First-principles data

Mg substituting for Ti at the (131) twin boundary in C54 TiSi2, 1.37 at./nm² of solute, a < b < c / DFT (PBEsol) (remark: not checked against measurements) / lowest segregation energy relative to the same kind of site in bulk TiSi2 (negative if bound) -0.49 eV